Calculated properties

| Compound | Space group | System | Method | Result |
|---|---|---|---|---|
| Rh3Li2As | P-3m1, no. 164 | - | r2SCAN | ΔHf -0.5 eV atom⁻¹ |
| PtPdBe6Te8 | Pmm2, no. 25 | temperature: 300 | r2SCAN+rVV10 | c-axis lattice thermal conductivity at 300 K from the Boltzmann transport equation with r2SCAN 6.06 W m-1 K-1 |
| K4GeTe4 | P-43n, no. 218 | - | r2SCAN+rVV10 | total magnetic moment per atom 0.0 μ_B/atom |
| VThO4Br | P-1, no. 2 | - | r2SCAN+rVV10 | total magnetic moment per atom 0.0 μ_B/atom |